DFT results

1. wurtzite Ga0.67Sc0.33N(0001) film sandwiched between Si-terminated NiSi2(111) electrodes under short-circuit conditions, 8 cation planes thick, ordered alloy with zigzag chains of the rarer cation, fluorite-type NiSi2 strained to fit the film, abrupt single-domain model: r2SCAN+rVV10 (remark: the same calculation in HSE06 missed its lab check) electron Schottky barrier height with polarization pointing away from the interface 1.81 eV, electron Schottky barrier height with polarization pointing toward the interface 1.77 eV, hole barrier height for polarization directed away from the interface 1.67 eV, hole SBH at the interface on the head side of the polarization vector 1.71 eV
2. zirconium(IV) silicate (space group I41/amd, No. 141), O vacancy defect (VO), charge +1, spin 1/2, about Cs symmetry, nucleus: O with 1 Si at 1.61 Å and 2 Zr at 2.15 to 2.30 Å, 1.61 Å from the atom with the most spin, mean of 2 alike: PBEsol on HSE06 geometries (remark: this charge is never the stable one) ¹⁷O isotropic hyperfine coupling constant -25.3 MHz, A_dip(¹⁷O) (A∥ = A_iso + 2A_dip) -8.68 MHz, oxygen-17 quadrupole coupling constant (QCC) -2.86 MHz, atomic spin population (Voronoi partitioning) 0.054 electrons
3. bare β-Si3N4(0001), C atom (in C2H5Ga; bonded to 2 H, C and Ga) of reacted GaEt3 (split into C2H5Ga (on N) and 2 × C2H5 (on Si)), coverage 0.67 per nm²: PBEsol ΔSCF on r2SCAN+rVV10 geometries (remark: not checked against measurements; the surface is metastable, as it has a lower form; other products may be lower) ΔEB(C 1s) vs. C bonded to 2 H, C and Ga in the free GaEt3 molecule 0.07 eV
4. lone Mn atom adsorbed on Rh(111) with both in-plane lattice constants expanded by 1.5%: transition-state theory on r2SCAN+rVV10 with PBEsol's prefactor (remark: not checked against measurements; the slab's magnetism may be an artefact) rate constant k_hop(25 °C) per path, easiest direction 2e+10 s⁻¹, rate constant k_hop(100 °C) per path, easiest direction 5.2e+10 s⁻¹
5. HCl/a-Al2O3 (coverage 5.4 nm⁻², clean starting surface), 1.11 nm² cell: r2SCAN+rVV10 (remark: a rebuilt layer, which a real surface needn't reach; from a provisional projection; one patch of a glass that a learned potential made) mean ICOHP of the intact Al–O back bonds before modification, for surface Al bonded to 1 Cl of the added atoms -6.43 eV
6. HfSi(210) surface reaction SiF4* → SiF3* + F* (Si-terminated slab, cell edges b < c < a): r2SCAN+rVV10//rev-vdW-DF2 (remark: the same calculation in rev-vdW-DF2 missed its lab check; DFT didn't follow the whole path) intrinsic activation energy of the surface step, from the adsorbed reactant 0.16 eV, apparent activation energy relative to the gas-phase reactant -0.33 eV
7. monoclinic zirconium(IV) oxide (space group P21/c, No. 14), complex formed by an O vacancy defect and a Ta-for-Zr substitution (VO–TaZr), charge 0, spin 1/2, on the O site with 4 Zr at a mean 2.21 Å, about C1 symmetry, nucleus: O with 3 Zr at 2.16 to 2.27 Å and 1 Ta at 2.22 Å, 2.22 Å from the atom with the most spin: r2SCAN on HSE06 geometries (remark: in a test radical the isotropic part was over 25% off the all-electron value) ¹⁷O isotropic hyperfine coupling constant -3.44 MHz, A_dip(¹⁷O) (A∥ = A_iso + 2A_dip) -2.75 MHz
8. zinc blende cadmium monosulfide, Rh-for-Cd substitution (RhCd): r2SCAN with HSE06 band edges highest stable charge state 2 e, lower limit of the stable charge states 0.00 e
9. the reaction (CH3)3CNH2* → CH3C(CH2)(CH3)NH2* + H* on Ru(0001) precovered with 1.3 dmpd per nm², 1.59 nm² cell, dmpd: 2,4-dimethylpentadienyl: rev-vdW-DF2 stretched C-H bond length in the TS geometry (bond breaking) 1.53 angstrom, ν_imag of the transition state (magnitude, slab frozen) 987 1/cm, net Bader charge of the adsorbate at the transition state -0.11 e, ΔZPE‡ (forward) -0.16 eV
10. elementary step CH3CH2OH* + * → CH2CH2OH* + H* on Pt(111): RPBE//rev-vdW-DF2 apparent activation energy relative to the gas-phase reactant 1.15 eV
11. reaction Ir(EtCp)(chd)* → Ir(cyclo[CH2CHCHCHCHCH])(EtCp)* + H* on Ir(211) precovered with 7.7 NH per nm², 1.82 nm² cell, chd: 1,3-cyclohexadiene: RPBE//rev-vdW-DF2 (remark: it binds differently on the clean surface; the clean surface's value is doubtful) TS energy shift, covered minus clean surface, gas-referenced 4.64 eV
12. an O dangling bond (backed by one Si) with added F near the interface of SiO2 on Si(001), 4.0 Å into the amorphous SiO2 from interface 1: HSE06 hybrid DFT (remark: one site in one model; shallow levels aren't counted; a lower structure may be missing; the passivant doesn't stay bonded at the defect; the defect moves or rebonds away from this site) equilibrium charge state at EF = E_VBM of Si -1 e, stable charge state at the Si CBM -2 e
13. a-GaZnO (Ga:Zn = 2:1), O atom (bonded to 2 Ga and 1 Zn; 2.90 Å from the defect) at an O vacancy with one H 2.8 Å away (charge -1; as H on metal; the missing O was bonded to 2 Ga and 1 Zn; the metals nearest to the vacant site are Ga at 1.5 Å, Ga at 1.5 Å, Zn at 2.6 Å, Ga at 3.5 Å and Zn at 3.5 Å): HSE06 on r2SCAN geometries (remark: such values missed their lab check; a learned potential made the glass; metals trap two of the electrons) ¹⁷O quadrupolar coupling constant C_Q 5.41 MHz
14. slab of Al0.25Ga0.75N with Si3N4-covered polar faces, N atom (bonded to 4 Si at 1.73 to 1.93 Å; 5.0 Å from the defect's centre; 5.5 Å into the amorphous Si3N4 from the interface at the metal face (0001) of Al0.25Ga0.75N) at an N vacancy (charge +3; 3.7 Å into the amorphous Si3N4 from the interface at the N face (000-1) of Al0.25Ga0.75N) in a stack: HSE06 ΔSCF (remark: atoms' shifts narrowly missed their lab check; one small model of the interface; includes a wider rearrangement of the stack; atoms move off their sites; a bond of the stack has broken) N 1s core-level shift relative to the same atom in the defect-free structure 2.57 eV
15. shorted capacitor of tetragonal (P42/nmc) ZrO2 (100) between O-ended RuO2(100) electrodes, 8 cation planes thick, clamped to the polar phase's lattice, pseudocubic indices, fourfold axis in the plane along the polar phase's long axis, rutile RuO2 strained to fit the film, single domain: LDA on r2SCAN+rVV10 geometries (remark: not checked against measurements; an electrode reconstructed; an interface reacted; sensitive to spin) magnitude of the out-of-plane electric field in the film 0.1 MV/cm
16. monoclinic hafnium(IV) oxide, complex formed by a S-for-O substitution and a La-for-Hf substitution (SO–LaHf), charge 0, spin 1/2, on the O site with 3 Hf at a mean 2.08 Å, about C1 symmetry, nucleus: O with 3 Hf at 2.10 to 2.15 Å, 2.55 Å from the atom with the most spin: HSE06 hybrid DFT (remark: this charge is never the stable one; the sign means little, as η is near 1) oxygen-17 quadrupole coupling constant (QCC) 1.51 MHz, quadrupolar asymmetry parameter ηQ 0.96
17. elemental silicon, complex formed by substitutional Pt and substitutional B (PtSi–BSi), in its lowest form at each charge: r2SCAN meta-GGA acceptor ionization energy (0/-1) 0.57 eV, pressure coefficient of ε(0/-1) − EV -8 meV/GPa, pressure coefficient of EC − ε(0/-1) -9 meV/GPa
18. elementary step CH3C(CH3)O* + * → CH3C(CH2)O* + H* on W(110): harmonic transition-state theory on rev-vdW-DF2 (remark: this method missed its lab check on barriers) base-10 logarithm of the forward reaction rate constant in s⁻¹ at 200 °C 9.1, base-10 logarithm of the forward reaction rate constant in s⁻¹ at 300 °C 9.8, base-10 logarithm of the forward reaction rate constant in s⁻¹ at 400 °C 10.3, log10(k_rev/s⁻¹) at 300 °C, per site at unit coverages 2.9, log10 of the fraction of gas-phase collisions with the surface that lead to reaction at 300 °C 0.0
19. reaction Zn(CH3)2(g) + Si2H6(g) → Zn(SiH3)(CH3)(g) + SiH3CH3(g): ωB97X-D3(BJ) change in entropy from reactants to products at 298 K and 1 bar 5.6 J/(mol K)
20. IGZO (space group R3m, No. 160), Ge-for-Zn substitution (GeZn), ordered model, charge +2, no free-carrier scattering, 1e20 defects/cm³: r2SCAN + T-matrix and Boltzmann transport (remark: this method missed its lab check on dopants that give free carriers; the defect's scattering is probably a little low; the real, disordered material conducts heat much less well) mean defect scattering rate of 0.5 THz phonons 0.020 ns⁻¹, mean defect scattering rate of 1 THz phonons 0.48 ns⁻¹, mean defect scattering rate of 1.5 THz phonons 4.1 ns⁻¹
21. ZrN (space group Fm-3m), Y migration by the vacancy mechanism, on Zr's site, paired with a vacancy of Zr: RPBE on r2SCAN geometries (remark: not checked against measurements) binding energy of the solute–vacancy pair (positive values mean binding) 0.03 eV
22. the aqueous cleavage of the Ge-Ge bond of Ge(GeH3)2(OH)-GeH3 (a cluster model of germanium) by HF2⁻ with NH4⁺, 3 further explicit waters, etchant at 1 mol/L, its parts already together, direct path with no adduct: PBE0-D3(BJ)/SMD//B3LYP-D4 (remark: this method missed its lab check; ωB97M-V's barriers for Ge and SiGe are far above those from measured etch rates) effective activation Gibbs energy at 25 °C (maximum rise above the lowest preceding minimum, reactants included) 130.2 kJ mol⁻¹, log10 of the reaction rate per bond in 1/s from the Eyring equation at 25 °C with the preassociated etchant complex at 1 M -10.0
23. H-covered GaAs(110) at a coverage of 5.9 H atoms/nm², starting from the clean surface, removal of one surface atom as AsH3(g), 1.35 nm² cell: RPBE//r2SCAN+rVV10 (remark: not checked against measurements; an upper bound) lowest removal energy found among the sites, with any ligands supplied by the surface 1.40 eV
24. hafnium zirconate (space group P-1, No. 2), Br-for-O substitution (BrO), an ordered alloy, on the 2i site with 1 Hf + 2 Zr + 1 O neighbours at a mean 2.20 Å: r2SCAN meta-GGA Bader charge on Br for defect charge state q = +3 0.19 e
25. wurtzite AlN (space group P63mc), Si on Al's site next to a vacancy of Al, net spin 1 μB at charge -1 and 0 μB at charge -2, in a metastable form at charge -1: HISS (remark: such values missed their lab check) emission linewidth at 0 K for electron capture by the -1 charge state 0.60 eV, photoluminescence linewidth at 0 K for recombination of a valence-band hole with the defect in charge state -2 0.58 eV
26. amorphous In-Ga-Zn oxide (In:Ga:Zn = 2:3:1), O atom (bonded to 1 In, 1 Ga and 2 Zn; 2.99 Å from the defect) at an O vacancy with one H 3.0 Å away (charge -1; as H on metal; the missing O was bonded to 2 Ga and 1 Zn; the metals nearest to the vacant site are Zn at 1.8 Å, In at 2.0 Å, In at 2.5 Å, Ga at 3.3 Å and Ga at 3.5 Å): LAK on r2SCAN geometries (remark: such values missed their lab check; a learned potential made the glass; metals trap two of the electrons, and in HSE06 such forms are almost never as stable as charge +1; includes a lasting rearrangement of the glass; the sign means little, as η is near 1) ¹⁷O quadrupolar coupling constant C_Q -2.47 MHz
27. Si3H8* on Si-terminated tetragonal MoSi2(112) with F* preadsorbed at 14.5 nm⁻², 1.24 nm² cell: r2SCAN+rVV10//rev-vdW-DF2 (remark: the same calculation in rev-vdW-DF2 missed its lab check on clean surfaces; the surface itself rearranges; the layer rearranges into a lower form than its reference; may include a further rebuilding of the surface) adsorption energy E_ads (negative = bound) -0.61 eV, change in adsorption energy relative to the clean surface (positive = weaker binding) -0.08 eV
28. amorphous In-Ga-Zn oxide (In:Ga:Zn = 1:1:2), O atom (neighbours Ga at 1.91 Å (which has 4 O), Ga at 1.98 Å (4 O), In at 2.19 Å (5 O), In at 2.26 Å (6 O); 2.0 Å from the defect) at an O vacancy (charge +2; the missing O was bonded to 1 In and 2 Ga; nearest metals Ga at 1.8 Å, In at 2.4 Å, Ga at 2.7 Å, Ga at 3.2 Å and In at 3.6 Å): LAK on r2SCAN geometries (remark: such values missed their lab check; a learned potential made the glass) ¹⁷O quadrupolar coupling constant C_Q -2.19 MHz, ηQ 0.56
29. ruthenium monoaluminide (space group Pm-3m, No. 221), Sc diffusion by exchange with a vacancy, on Al's site, paired with a vacancy of Al: PBEsol on r2SCAN geometries (remark: not checked against measurements; a structure wasn't relaxed in its final electronic state; the vacancy wasn't relaxed in its final electronic state; in the lowest pair an atom of Ru has filled the Al vacancy and left its own site empty) binding energy of the solute–vacancy pair (positive values mean binding) 0.17 eV
30. initially bare Nb(110), after adsorbing 4.3 I per nm², 0.92 nm² cell: r2SCAN+rVV10 (remark: this method missed its lab check on level shifts) Φ 3.81 eV, change in work function from the unmodified surface -0.89 eV
31. a regular Hf-O bond near the interface of amorphous HfO2 on amorphous SiO2 (model 2), 0.9 Å into the amorphous HfO2 from interface 1, total charge 0, reaction: among the atoms of Hf-O + H2, a step that breaks Hf-O and H-H and forms Hf-O, Hf-H, Hf-O and O-H: HSE06 + transition-state theory with a kT/h prefactor (remark: one path at one site in one model; a more direct path may be much lower; may include a change elsewhere in the stack; not checked against measurements) log10 of the zero-point-energy-corrected forward reaction frequency in Hz (s⁻¹) at 125 °C 5.8, log10 of the zero-point-energy-corrected forward reaction frequency in Hz (s⁻¹) at 400 °C 8.9
32. elementary step PCH3* + * → CH3* + P* on Cu(111): optB88-vdW//rev-vdW-DF2 (remark: not checked against measurements) reaction energy with each species adsorbed separately 0.67 eV